Calculated properties

Compound, Space group, System, Functional, Volume [Å³ per atom]
magnesium zinc hafnium oxide (MgZnHf2O6), Pmc21, -, SevenNet-l3i5+D3(BJ) (machine-learned potential), 11.2
zirconium tantalum niobium nitride (ZrTaNb4N6), C2/m, +2% equibiaxial strain in (100), PET-OMat-S (machine-learned potential), 11.4
lithium copper chloride (Li2CuCl3), P-3m1, -, WC, 16.4
Ru2Cl3Br3, Pm, -, PBE+D3(BJ), 24.5